Simulation summary

We ran r2SCAN on the complex formed by a lanthanum-for-aluminum substitution and a germanium-for-aluminum substitution (LaAl–GeAl) in alpha-Al2O3 (net charge +1 e) (remark: such values missed their lab check, which had only other elements) and found that its initial-state Al 2p core-level binding-energy shift relative to the perfect crystal, averaged over 2 atoms 3.0 Å from the defect center is 0.34 eV.